Simulation summary

hexagonal gallium nitride, Cd–Si defect pair (Cd_Ga–Si_Ga), charge +1, spin 1/2, about C1 symmetry, nucleus: N with 3 Ga at 1.90 to 1.93 Å and 1 Cd at 2.13 Å, 3.53 Å from the atom with the most spin | HSE06 | isotropic ¹⁴N hyperfine coupling a: 2.62 MHz | axial ¹⁴N hyperfine coupling b (A∥ = a + 2b): 3.92 MHz | quadrupole coupling eQVzz/h of ¹⁴N: 0.58 MHz | field-gradient asymmetry η: 0.62 | net spin on the atom (in its Voronoi cell): 0.074 electrons | net s spin on the atom (in its PAW sphere): 0.002 electrons
2H-aluminum nitride, Sc–vacancy defect pair (Sc_Al–V_Al), charge -2, spin 1/2, about C1 symmetry, nucleus: N with 3 Al at 1.87 to 1.89 Å, with the most spin | DD-PBE0 on HSE06 geometries | isotropic ¹⁴N hyperfine coupling a: 29.2 MHz | axial ¹⁴N hyperfine coupling b (A∥ = a + 2b): 37.5 MHz | quadrupole coupling eQVzz/h of ¹⁴N: 5.48 MHz | net spin on the atom (in its Voronoi cell): 0.827 electrons
beta-silicon nitride (space group P63/m), Pd-for-Si substitution, charge +1, spin 1/2, about Cs symmetry, nucleus: N with 3 Si at 1.71 to 1.73 Å, 4.39 Å from the atom with the most spin | HSE06 | isotropic ¹⁴N hyperfine coupling a: 4.58 MHz | axial ¹⁴N hyperfine coupling b (A∥ = a + 2b): 1.83 MHz | quadrupole coupling eQVzz/h of ¹⁴N: -2.00 MHz | field-gradient asymmetry η: 0.19 | net spin on the atom (in its Voronoi cell): 0.032 electrons | net s spin on the atom (in its PAW sphere): 0.002 electrons
h-boron nitride (space group P63/mmc), B–H defect pair (B_N–H_i), at the measured lattice, charge 0, spin 1/2, about Cs symmetry, nucleus: N with 3 B at 1.45 Å, 3.26 Å from the atom with the most spin, mean of 2 alike | PBEsol on HSE06 geometries | isotropic ¹⁴N hyperfine coupling a: 2.00 MHz | axial ¹⁴N hyperfine coupling b (A∥ = a + 2b): 0.86 MHz | quadrupole coupling eQVzz/h of ¹⁴N: 0.17 MHz | net spin on the atom (in its Voronoi cell): 0.016 electrons
disilicon dinitride oxide (space group Cmc21), F–O defect pair (F_O–O_N), charge +1, spin 1/2, about C1 symmetry, nucleus: N with 3 Si at 1.70 to 1.74 Å, 3.16 Å from the atom with the most spin | DD-PBE0 on HSE06 geometries (remark: this charge is never the stable one) | isotropic ¹⁴N hyperfine coupling a: 1.98 MHz | axial ¹⁴N hyperfine coupling b (A∥ = a + 2b): 0.41 MHz | quadrupole coupling eQVzz/h of ¹⁴N: -2.43 MHz | net spin on the atom (in its Voronoi cell): 0.011 electrons